Compound	Symmetry	Theory	ΔH<sub>f</sub> [eV/atom]
Mg2BiSbO6	R-3	SevenNet-0 (machine-learned potential)	-1.89
LuSbO<sub>4</sub>	No. 13	AM05	-2.27